a (31-2)-oriented Ge₅TeSe₄ surface [C2/m] (outermost layer Ge₅TeSe₄, subsurface Ge₅TeSe₄, from the bulk band edges) was studied in HSE, where its VBM depth below vacuum equals 4.02 eV.
a (100)-oriented Cu₆SnWSe₈ surface [F-43m] (outermost layer a half-occupied layer of Cu₂Sn, subsurface 4 Se, from the bulk band edges) was studied in r²SCAN, where its VBM depth below vacuum equals 5.11 eV.
a (001)-oriented Pr(HF)(BF₄)₂F surface [P2₁/m] (outermost layer 2 F (out of HF₃), subsurface B, F, F, HF (out of HF₃) and F, from the bulk band edges) was studied in r²SCAN (remark: 4f levels left out), where its VBM depth below vacuum equals 12.24 eV.
a (11-1)-oriented Ca₃Co₂O₆ surface [C2/c] (outermost layer 2 Ca, subsurface 2 O, from the bulk band edges) was studied in r2SCAN+U, where its VBM depth below vacuum equals 3.76 eV.
a (100)-oriented Ba₂MgUO₆ surface [Fm-3m] (outermost layer Ba₂O₂, subsurface MgUO₄, from the bulk band edges) was studied in HSE, where its VBM depth below vacuum equals 5.08 eV.
Within r²SCAN, a (010)-oriented BiZrO₄ surface [P-1] (outermost layer 2 O, subsurface Bi, from the bulk band edges) is found to have a VBM depth below vacuum of 5.79 eV.
a (100)-oriented TaRuSb surface [F-43m] (outermost layer a half-occupied layer of Ru, subsurface TaSb, from the bulk band edges) was studied in HSE, where its VBM depth below vacuum equals 4.58 eV.
Within r²SCAN, the (10-11) surface of GdOF [R-3m] (ending in F over Gd, from the bulk band edges) is found to have a VBM depth below vacuum of 7.32 eV.
a (10-14)-oriented LaAu₃F₁₂ surface [R-3c] (outermost layer F (out of AuF₂), subsurface F, AuF (out of AuF₂) and F, from the bulk band edges) was studied in HSE, where its VBM depth below vacuum equals 9.69 eV.
Within HSE, a (10-11)-oriented 12R-Cs₂NaAlF₆ surface (outermost layer 2.5 F (out of 3 F), subsurface Cs, from the bulk band edges) is found to have a VBM depth below vacuum of 8.84 eV.
a (10-11)-oriented tribarium diarsenate surface [R-3m] (outermost layer a half-occupied layer of Ba, subsurface Ba and O, from the bulk band edges) was studied in HSE, where its VBM depth below vacuum equals 5.61 eV.
a (001)-oriented C₄H₆HgN₈ surface [I4₁/a] (outermost layer a half-occupied layer of Hg, subsurface N, 2 N (out of N₂H), CN, H (out of N₂H), H, H, C, a half-occupied layer of Hg and N, from the bulk band edges) was studied in r2SCAN+rVV10, where its VBM depth below vacuum equals 7.49 eV.
Within HSE, a (10-1)-oriented C₆H₆O₄ surface [P2₁/m] (outermost layer O (out of CO₂), subsurface O, H, CO (out of CO₂) and C₂H, from the bulk band edges) is found to have a VBM depth below vacuum of 8.48 eV.
Within HSE, a (11-20)-oriented Cu₃VTe₃S surface [R3m] (outermost layer Te (out of CuTe), subsurface Cu (out of CuTe) and CuVTeS, from the bulk band edges) is found to have a VBM depth below vacuum of 4.63 eV.
The (100) surface of MgIn2F4 [C2/c] (ending in In over F, from the bulk band edges) was studied in HSE, where its VBM depth below vacuum equals 3.98 eV.
a (001)-oriented Pr(HPO₃)(H₂PO₂)·2H₂O surface [P2₁2₁2₁] (outermost layer H, subsurface H and H, from the bulk band edges) was studied in r2SCAN+rVV10 (remark: 4f levels left out), where its VBM depth below vacuum equals 6.54 eV.
a (001)-oriented rubidium copper trichloride surface [C2/c] (outermost layer Rb, subsurface Cl, from the bulk band edges) was studied in r²SCAN, where its VBM depth below vacuum equals 6.05 eV.
Within HSE, a (100)-oriented tetragonal lead(II) titanate surface (outermost layer a half-occupied layer of PbO, subsurface TiO₂, from the bulk band edges) is found to have a VBM depth below vacuum of 5.53 eV. As measured, PbTiO3 (P4mm) has an ionisation energy of 6.9 eV (valence band maximum relative to vacuum).
Within HSE, a (110)-oriented half-Heusler HfIrSb surface (outermost layer HfIrSb, subsurface HfIrSb, from the bulk band edges) is found to have a VBM depth below vacuum of 4.44 eV.
Within HSE, a (100)-oriented Sr₄ZrTi₃O₁₂ surface [P4/mmm] (outermost layer ZrTi₃O₈, subsurface Sr₄O₄, from the bulk band edges) is found to have a VBM depth below vacuum of 7.10 eV.
a (111)-oriented Sr₃Sn₂O₇ surface [Cmcm] (outermost layer O, subsurface 2 Sr, from the bulk band edges) was studied in HSE, where its VBM depth below vacuum equals 5.58 eV.
Within r2SCAN+rVV10, a (001)-oriented Mg₂HgZnSe₄ surface [I-42m] (outermost layer a half-occupied layer of HgZn, subsurface 2 Se, from the bulk band edges) is found to have a VBM depth below vacuum of 6.26 eV.
Within HSE, the (311) surface of TiV2O4 [Fd-3m] (ending in 4 O over Ti, 3 V, Ti, 4 O and V, from the bulk band edges) is found to have a VBM depth below vacuum of 4.32 eV.
a (100)-oriented MnGeO₄ surface [Cmmm] (outermost layer O, subsurface MnGeO₂, from the bulk band edges) was studied in r2SCAN+U, where its VBM depth below vacuum equals 8.00 eV.